Computed values

a freestanding (001)-oriented Hf0.5Zr0.5O2 thin film 6 cation layers thick, cut from the ferroelectric orthorhombic Pca2_1 phase (polar axis c, Hf and Zr in alternate planes, with 1 × (O added as a peroxide) on each face per 26 Å² cell, faces named by its polarization as cut) was studied in r2SCAN+rVV10 (remark: not checked against measurements; the film left that phase as it relaxed, and what it became depends on the search; rough), where its triplet energy relative to the singlet equals 3.9 eV.